{"compound": "amorphous Hf0.59Ta0.41O2.205", "method": "r2SCAN+rVV10", "remark": "a learned potential made the glass", "harmonic phonon specific heat at 500 K [J g⁻¹ K⁻¹]": 0.330, "harmonic phonon specific heat at 600 K [J g⁻¹ K⁻¹]": 0.341}
{"compound": "amorphous Hf0.49Sc0.35La0.16O1.745", "method": "r2SCAN+rVV10", "remark": "a learned potential made the glass", "harmonic phonon specific heat at 100 K [J g⁻¹ K⁻¹]": 0.143, "harmonic phonon specific heat at 150 K [J g⁻¹ K⁻¹]": 0.217, "harmonic phonon specific heat at 200 K [J g⁻¹ K⁻¹]": 0.274, "harmonic phonon specific heat at 250 K [J g⁻¹ K⁻¹]": 0.316, "harmonic phonon specific heat at room temperature [J g⁻¹ K⁻¹]": 0.346, "harmonic phonon specific heat at 400 K [J g⁻¹ K⁻¹]": 0.383}
{"compound": "amorphous Zr77Nb23 oxide", "method": "r2SCAN+rVV10", "remark": "a learned potential made the glass", "harmonic phonon specific heat at 100 K [J g⁻¹ K⁻¹]": 0.180, "harmonic phonon specific heat at 150 K [J g⁻¹ K⁻¹]": 0.284, "harmonic phonon specific heat at 200 K [J g⁻¹ K⁻¹]": 0.364, "harmonic phonon specific heat at 250 K [J g⁻¹ K⁻¹]": 0.423, "harmonic phonon specific heat at room temperature [J g⁻¹ K⁻¹]": 0.466, "harmonic phonon specific heat at 400 K [J g⁻¹ K⁻¹]": 0.521}
{"compound": "amorphous Zn0.73Hf0.2Ga0.07O1.235", "method": "r2SCAN+rVV10", "remark": "a learned potential made the glass", "harmonic phonon specific heat at 100 K [J g⁻¹ K⁻¹]": 0.195, "harmonic phonon specific heat at 150 K [J g⁻¹ K⁻¹]": 0.274, "harmonic phonon specific heat at 200 K [J g⁻¹ K⁻¹]": 0.334, "harmonic phonon specific heat at 250 K [J g⁻¹ K⁻¹]": 0.377, "harmonic phonon specific heat at room temperature [J g⁻¹ K⁻¹]": 0.408, "harmonic phonon specific heat at 400 K [J g⁻¹ K⁻¹]": 0.447}